Calculated properties

r²SCAN gives ordered Cd0.4Zn0.6S0.2Te0.8 in No. 160 (under +2.25% shear between [1-100] and [11-20]) a strain energy of 0.831 meV atom⁻¹ and a shear component of the stress tensor of 0.411 GPa.
rev-vdW-DF2 gives BiGeSbTe4 in No. 8 (ε_biax = -2.4% in the (100) plane) a strain energy of 9.036 meV atom⁻¹ and a mean in-plane stress σ∥ (positive = tensile) of -1.831 GPa.
PET-MAD-S 1.6 (machine-learned potential) gives Pd7V in No. 139 (ε_biax = +3% in the (110) plane) a strain energy of 23.32 meV atom⁻¹ and a mean in-plane stress σ∥ (positive = tensile) of 8.138 GPa.
MACE-MPA-0 (machine-learned potential) gives Ca3NiMnO6 in R-3c (-3.6% biaxial strain in the (11-20) plane) (remark: not the ground state) a strain energy of 25.60 meV atom⁻¹ and a mean in-plane stress σ∥ (positive = tensile) of -10.25 GPa.
r²SCAN predicts that AlIn6Sb7 in No. 160 (ε_[1-100] = +1.5%, uniaxial) has a strain energy of 1.509 meV atom⁻¹ and a uniaxial stress (tension positive) of 0.945 GPa.
MACE-MPA-0 (machine-learned potential) gives ordered Mg0.25Cd0.25Zn0.5O in No. 160 (ε_biax = +2% in the (11-20) plane) a strain energy of 6.047 meV atom⁻¹ and a mean in-plane stress σ∥ (positive = tensile) of 3.610 GPa.
SevenNet-l3i5 (machine-learned potential) gives D0a Ni3Ta (ε_[100] = -1%, uniaxial) a strain energy of 0.761 meV atom⁻¹ and a uniaxial stress (tension positive) of -1.943 GPa.
GGA-PBEsol predicts that TaAs in I41md (+1% uniaxial strain along [100]) has a strain energy of 0.950 meV atom⁻¹ and a uniaxial stress (tension positive) of 1.744 GPa.